B8 AlP, iron at the aluminum position, on 1 of 18 sublattice sites / PBEsol+DMFT / largest long-lived d-shell local moment in the paramagnetic state 1.472 μ_B / largest instantaneous d-shell magnetic moment 2.033 μ_B
Co2Al(100) surface (Cmmm), slab thickness = 8.0 Å / PBEsol+DMFT / largest long-lived d-shell local moment in the paramagnetic state 1.362 μ_B / largest instantaneous d-shell magnetic moment 1.788 μ_B / ratio of the quasiparticle effective mass to the band mass 2.951
Co7Ge4 (P-6m2) / PBEsol+DMFT / largest long-lived d-shell local moment in the paramagnetic state 0.544 μ_B / largest instantaneous d-shell magnetic moment 1.505 μ_B
CoPd2(001) surface (I4/mmm), slab thickness = 16.6 Å / PBEsol+DMFT / largest long-lived d-shell local moment in the paramagnetic state 1.894 μ_B / largest instantaneous d-shell magnetic moment 2.007 μ_B
SrCaRu2O6 (Amm2) / PBEsol+DMFT / largest long-lived d-shell local moment in the paramagnetic state 1.480 μ_B / largest instantaneous d-shell magnetic moment 1.954 μ_B
VPt3 (Pm-3m), Ni substituting for Pt, 1 in 24 / PBEsol+DMFT / largest long-lived d-shell local moment in the paramagnetic state 1.433 μ_B / largest instantaneous d-shell magnetic moment 2.248 μ_B
Y2NiZnO6 (R-3), cadmium at the zinc position, on 1 of 4 sublattice sites / PBEsol+DMFT / largest long-lived d-shell local moment in the paramagnetic state 0.046 μ_B / largest instantaneous d-shell magnetic moment 1.191 μ_B
Ba2NiP (R3m) / PBEsol+DMFT / largest long-lived d-shell local moment in the paramagnetic state 0.057 μ_B / largest instantaneous d-shell magnetic moment 0.902 μ_B / ratio of the quasiparticle effective mass to the band mass 1.087
Mo2CoNi (P4/mmm), neutral Ni vacancy, 32-atom cell / PBEsol+DMFT / largest long-lived d-shell local moment in the paramagnetic state 0.398 μ_B / largest instantaneous d-shell magnetic moment 1.768 μ_B
Fe13Ge3 (Pm-3m) / PBEsol+DMFT / largest long-lived d-shell local moment in the paramagnetic state 2.423 μ_B / largest instantaneous d-shell magnetic moment 2.653 μ_B
BaMn2PAs (I4mm) / PBEsol+DMFT / largest long-lived d-shell local moment in the paramagnetic state 2.461 μ_B / largest instantaneous d-shell magnetic moment 2.954 μ_B
4H-SiC (P6_3mc), titanium at the silicon position (site 1 of 2), dopant: Ti, 25% / PBEsol+DMFT / largest long-lived d-shell local moment in the paramagnetic state 0.033 μ_B / largest instantaneous d-shell magnetic moment 1.463 μ_B